Simulation summary

SrRhSn(100) surface in No. 129, 13.4 Å thick
functional: HSEsol
theoretical bandgap energy: 0.0 eV

Ca9Sn3O2 in No. 164, neutral Ca vacancy defect (Vac_Ca) (14-fold site), supercell size: 28 atoms, reference: pure elements
functional: SevenNet-0+D3(BJ) (machine-learned potential)
formation energy: 1.5 eV